Within r2SCAN+rVV10//rev-vdW-DF2, OSiO* dissociation to SiO* + O* at the (10-15) surface of ruthenium (remark: the same calculation in rev-vdW-DF2 missed its lab check) is found to have an ETS − EIS, with the adsorbed reactant as initial state of 1.33 eV.
CH2C(O)O* dissociation to CHC(O)O* + H* at the (110) surface of molybdenum was studied in optB88-vdW//rev-vdW-DF2 (remark: the same calculation in rev-vdW-DF2 missed its lab check), where its ETS − EIS, with the adsorbed reactant as initial state equals 1.20 eV.